Calculated properties

Formula, Space group, Case, Method, Remark, Result
Ir2TlPb2, "P-3m1, No. 164", -, PET-OMat-S (machine-learned potential), without LO-TO splitting, highest Γ-point phonon frequency 125 cm⁻¹
Cs2ZrBr3I3, "R3m, No. 160", "+3% biaxial strain in (0001), no Poisson relaxation", r2SCAN, -, "calculated direct gap Eg,dir 2.477 eV"